According to PBEsol, the band of the Si-O stretch of OH bonded to Si (mixed with the motion of the slab's own bonds; 2 modes per cell) at the reacting site before the step O-HfBr3* + NH3 → O-HfBr2(NH2)* + HBr (earlier: HfBr4 binds at O-H and loses Br as HBr) on low-cristobalite SiO2(101) (single-silanol coverage: 4.9 nm⁻²) (1.6 nm² cell) (remark: such values missed their lab check in r2SCAN+rVV10) has an intensity-weighted centroid of the harmonic frequencies of 964 cm^-1.